DFT results

formula	case	theory	remark	result
Al + Sn system (two neutral atoms in free space)	for the lowest-energy unrestricted determinant found	scalar-relativistic r2SCAN	the basis may hold a barely bound electron too tightly	total spin squared ⟨S²⟩ at an interatomic distance of 0.4 Å 0.75
Ne + Os system (two neutral atoms in free space)	for the lowest-energy unrestricted determinant found	scalar-relativistic r2SCAN	-	total spin squared ⟨S²⟩ at an interatomic distance of 0.6 Å 2.09; total spin squared ⟨S²⟩ at an interatomic distance of 0.7 Å 2.05; total spin squared ⟨S²⟩ at an interatomic distance of 0.8 Å 2.02; total spin squared ⟨S²⟩ at an interatomic distance of 0.9 Å 2.01; total spin squared ⟨S²⟩ at an interatomic distance of 1 Å 2.03; total spin squared ⟨S²⟩ at an interatomic distance of 1.1 Å 2.03
Ca + Bi system (two neutral atoms in free space)	for the lowest-energy unrestricted determinant found	scalar-relativistic r2SCAN	-	total spin squared ⟨S²⟩ at an interatomic distance of 1.3 Å 0.75; total spin squared ⟨S²⟩ at an interatomic distance of 1.4 Å 0.75; total spin squared ⟨S²⟩ at an interatomic distance of 1.5 Å 0.75; total spin squared ⟨S²⟩ at an interatomic distance of 1.6 Å 0.75; total spin squared ⟨S²⟩ at an interatomic distance of 1.8 Å 0.75; total spin squared ⟨S²⟩ at an interatomic distance of 2 Å 0.75
an isolated pair of neutral O and Tl atoms	lowest electronic state found, spin-unrestricted	scalar-relativistic r2SCAN	-	total spin squared ⟨S²⟩ at an interatomic distance of 1.1 Å 0.75; total spin squared ⟨S²⟩ at an interatomic distance of 1.2 Å 0.75; total spin squared ⟨S²⟩ at an interatomic distance of 1.3 Å 0.75; total spin squared ⟨S²⟩ at an interatomic distance of 1.4 Å 0.75; total spin squared ⟨S²⟩ at an interatomic distance of 1.5 Å 0.75; total spin squared ⟨S²⟩ at an interatomic distance of 1.6 Å 0.76
As + Br system (two neutral atoms in free space)	for the lowest-energy unrestricted determinant found	scalar-relativistic r2SCAN	-	total spin squared ⟨S²⟩ at an interatomic distance of 1.2 Å 2.01; total spin squared ⟨S²⟩ at an interatomic distance of 1.3 Å 2.01; total spin squared ⟨S²⟩ at an interatomic distance of 1.4 Å 2.01; total spin squared ⟨S²⟩ at an interatomic distance of 1.5 Å 2.01; total spin squared ⟨S²⟩ at an interatomic distance of 1.6 Å 2.01; total spin squared ⟨S²⟩ at an interatomic distance of 1.8 Å 2.01
an isolated pair of neutral Sn and W atoms	lowest electronic state found, spin-unrestricted	scalar-relativistic r2SCAN	-	total spin squared ⟨S²⟩ at an interatomic distance of 0.9 Å 0.00; total spin squared ⟨S²⟩ at an interatomic distance of 1 Å 0.00; total spin squared ⟨S²⟩ at an interatomic distance of 1.1 Å 0.00; total spin squared ⟨S²⟩ at an interatomic distance of 1.2 Å 2.02; total spin squared ⟨S²⟩ at an interatomic distance of 1.3 Å 2.03; total spin squared ⟨S²⟩ at an interatomic distance of 1.4 Å 2.02
Os + Pb system (two neutral atoms in free space)	for the lowest-energy unrestricted determinant found	scalar-relativistic r2SCAN	-	total spin squared ⟨S²⟩ at an interatomic distance of 1.6 Å 2.03; total spin squared ⟨S²⟩ at an interatomic distance of 1.8 Å 2.03; total spin squared ⟨S²⟩ at an interatomic distance of 2 Å 2.07; total spin squared ⟨S²⟩ at an interatomic distance of 2.2 Å 2.17; total spin squared ⟨S²⟩ at an interatomic distance of 2.4 Å 2.42
O + Rh system (two neutral atoms in free space)	for the lowest-energy unrestricted determinant found	scalar-relativistic r2SCAN	-	total spin squared ⟨S²⟩ at an interatomic distance of 0.45 Å 3.76; total spin squared ⟨S²⟩ at an interatomic distance of 0.5 Å 3.76; total spin squared ⟨S²⟩ at an interatomic distance of 0.6 Å 0.78; total spin squared ⟨S²⟩ at an interatomic distance of 0.7 Å 0.77; total spin squared ⟨S²⟩ at an interatomic distance of 0.8 Å 0.76; total spin squared ⟨S²⟩ at an interatomic distance of 0.9 Å 0.76
Co + Hg system (two neutral atoms in free space)	for the lowest-energy unrestricted determinant found	scalar-relativistic r2SCAN	-	total spin squared ⟨S²⟩ at an interatomic distance of 0.35 Å 0.75; total spin squared ⟨S²⟩ at an interatomic distance of 0.4 Å 0.76; total spin squared ⟨S²⟩ at an interatomic distance of 0.45 Å 0.76; total spin squared ⟨S²⟩ at an interatomic distance of 0.5 Å 0.76; total spin squared ⟨S²⟩ at an interatomic distance of 0.6 Å 0.76; total spin squared ⟨S²⟩ at an interatomic distance of 0.7 Å 0.76
Ne + Ag system (two neutral atoms in free space)	for the lowest-energy unrestricted determinant found	scalar-relativistic r2SCAN	-	total spin squared ⟨S²⟩ at an interatomic distance of 0.5 Å 0.77; total spin squared ⟨S²⟩ at an interatomic distance of 0.6 Å 0.89; total spin squared ⟨S²⟩ at an interatomic distance of 0.7 Å 0.76; total spin squared ⟨S²⟩ at an interatomic distance of 0.8 Å 0.76; total spin squared ⟨S²⟩ at an interatomic distance of 0.9 Å 0.76; total spin squared ⟨S²⟩ at an interatomic distance of 1 Å 0.76
N + Sb system (two neutral atoms in free space)	for the lowest-energy unrestricted determinant found	scalar-relativistic r2SCAN	-	total spin squared ⟨S²⟩ at an interatomic distance of 0.15 Å 2.00; total spin squared ⟨S²⟩ at an interatomic distance of 0.2 Å 2.01; total spin squared ⟨S²⟩ at an interatomic distance of 0.25 Å 2.01; total spin squared ⟨S²⟩ at an interatomic distance of 0.3 Å 2.01; total spin squared ⟨S²⟩ at an interatomic distance of 0.35 Å 2.01; total spin squared ⟨S²⟩ at an interatomic distance of 0.4 Å 2.01
an isolated pair of neutral Ne and Sr atoms	lowest electronic state found, spin-unrestricted	scalar-relativistic r2SCAN	-	total spin squared ⟨S²⟩ at an interatomic distance of 3 Å 0.00; total spin squared ⟨S²⟩ at an interatomic distance of 3.25 Å 0.00; total spin squared ⟨S²⟩ at an interatomic distance of 3.5 Å 0.00
Be + Pt system (two neutral atoms in free space)	for the lowest-energy unrestricted determinant found	scalar-relativistic r2SCAN	-	total spin squared ⟨S²⟩ at an interatomic distance of 0.15 Å 2.00; total spin squared ⟨S²⟩ at an interatomic distance of 0.2 Å 2.00; total spin squared ⟨S²⟩ at an interatomic distance of 0.25 Å 2.00; total spin squared ⟨S²⟩ at an interatomic distance of 0.3 Å 0.00; total spin squared ⟨S²⟩ at an interatomic distance of 0.35 Å 0.00; total spin squared ⟨S²⟩ at an interatomic distance of 0.4 Å 0.00
Be + S system (two neutral atoms in free space)	for the lowest-energy unrestricted determinant found	scalar-relativistic r2SCAN	-	total spin squared ⟨S²⟩ at an interatomic distance of 0.7 Å 0.00; total spin squared ⟨S²⟩ at an interatomic distance of 0.8 Å 0.00; total spin squared ⟨S²⟩ at an interatomic distance of 0.9 Å 0.00; total spin squared ⟨S²⟩ at an interatomic distance of 1 Å 0.00; total spin squared ⟨S²⟩ at an interatomic distance of 1.1 Å 0.00; total spin squared ⟨S²⟩ at an interatomic distance of 1.2 Å 0.00
Zn + Sr system (two neutral atoms in free space)	for the lowest-energy unrestricted determinant found	scalar-relativistic r2SCAN	-	total spin squared ⟨S²⟩ at an interatomic distance of 1.2 Å 2.01; total spin squared ⟨S²⟩ at an interatomic distance of 1.3 Å 2.01; total spin squared ⟨S²⟩ at an interatomic distance of 1.4 Å 2.01; total spin squared ⟨S²⟩ at an interatomic distance of 1.5 Å 2.01; total spin squared ⟨S²⟩ at an interatomic distance of 1.6 Å 2.01; total spin squared ⟨S²⟩ at an interatomic distance of 1.8 Å 2.02
an isolated pair of neutral B and Re atoms	lowest electronic state found, spin-unrestricted	scalar-relativistic r2SCAN	-	total spin squared ⟨S²⟩ at an interatomic distance of 0.2 Å 0.00; total spin squared ⟨S²⟩ at an interatomic distance of 0.25 Å 0.00; total spin squared ⟨S²⟩ at an interatomic distance of 0.3 Å 0.00; total spin squared ⟨S²⟩ at an interatomic distance of 0.35 Å 0.00; total spin squared ⟨S²⟩ at an interatomic distance of 0.4 Å 0.00; total spin squared ⟨S²⟩ at an interatomic distance of 0.45 Å 0.00
K + Sc system (two neutral atoms in free space)	for the lowest-energy unrestricted determinant found	scalar-relativistic r2SCAN	-	total spin squared ⟨S²⟩ at an interatomic distance of 1.1 Å 2.03; total spin squared ⟨S²⟩ at an interatomic distance of 1.2 Å 2.01; total spin squared ⟨S²⟩ at an interatomic distance of 1.3 Å 2.02; total spin squared ⟨S²⟩ at an interatomic distance of 1.4 Å 2.03; total spin squared ⟨S²⟩ at an interatomic distance of 1.5 Å 2.03; total spin squared ⟨S²⟩ at an interatomic distance of 1.6 Å 2.04
Hf + Ta system (two neutral atoms in free space)	for the lowest-energy unrestricted determinant found	scalar-relativistic r2SCAN	-	total spin squared ⟨S²⟩ at an interatomic distance of 1.5 Å 0.76; total spin squared ⟨S²⟩ at an interatomic distance of 1.6 Å 0.76; total spin squared ⟨S²⟩ at an interatomic distance of 1.8 Å 1.76; total spin squared ⟨S²⟩ at an interatomic distance of 2 Å 3.82; total spin squared ⟨S²⟩ at an interatomic distance of 2.2 Å 3.79
Co + Cd system (two neutral atoms in free space)	for the lowest-energy unrestricted determinant found	scalar-relativistic r2SCAN	-	total spin squared ⟨S²⟩ at an interatomic distance of 2.2 Å 3.80; total spin squared ⟨S²⟩ at an interatomic distance of 2.4 Å 3.80
Y + Sn system (two neutral atoms in free space)	for the lowest-energy unrestricted determinant found	scalar-relativistic r2SCAN	-	total spin squared ⟨S²⟩ at an interatomic distance of 0.7 Å 3.76; total spin squared ⟨S²⟩ at an interatomic distance of 0.8 Å 0.75; total spin squared ⟨S²⟩ at an interatomic distance of 0.9 Å 0.75; total spin squared ⟨S²⟩ at an interatomic distance of 1 Å 0.75; total spin squared ⟨S²⟩ at an interatomic distance of 1.1 Å 0.75; total spin squared ⟨S²⟩ at an interatomic distance of 1.2 Å 0.75
P + Re system (two neutral atoms in free space)	for the lowest-energy unrestricted determinant found	scalar-relativistic r2SCAN	-	total spin squared ⟨S²⟩ at an interatomic distance of 2 Å 2.21
an isolated pair of neutral Cd and Lu atoms	lowest electronic state found, spin-unrestricted	scalar-relativistic r2SCAN	-	total spin squared ⟨S²⟩ at an interatomic distance of 2.6 Å 0.94; total spin squared ⟨S²⟩ at an interatomic distance of 2.8 Å 0.92
an isolated pair of neutral He and Sr atoms	lowest electronic state found, spin-unrestricted	scalar-relativistic r2SCAN	-	total spin squared ⟨S²⟩ at an interatomic distance of 0.3 Å 2.02; total spin squared ⟨S²⟩ at an interatomic distance of 0.35 Å 2.02; total spin squared ⟨S²⟩ at an interatomic distance of 0.4 Å 2.02; total spin squared ⟨S²⟩ at an interatomic distance of 0.45 Å 2.02; total spin squared ⟨S²⟩ at an interatomic distance of 0.5 Å 2.01; total spin squared ⟨S²⟩ at an interatomic distance of 0.6 Å 0.00
homonuclear pair of neutral rhodium atoms in isolation	for the lowest-energy unrestricted determinant found	scalar-relativistic r2SCAN	-	total spin squared ⟨S²⟩ at an interatomic distance of 0.35 Å 6.00; total spin squared ⟨S²⟩ at an interatomic distance of 0.4 Å 2.02; total spin squared ⟨S²⟩ at an interatomic distance of 0.45 Å 2.02; total spin squared ⟨S²⟩ at an interatomic distance of 0.5 Å 6.02; total spin squared ⟨S²⟩ at an interatomic distance of 0.6 Å 2.67; total spin squared ⟨S²⟩ at an interatomic distance of 0.7 Å 2.14